DFT results

Ti at the Σ3 (111)[1-10] symmetric tilt grain boundary in fcc Rh, one solute atom per 0.75 nm² | r2SCAN meta-GGA (remark: this method missed its lab check) | impurity segregation energy from substitutional solution in bulk rhodium, energetically most favourable site (negative if bound) -0.10 eV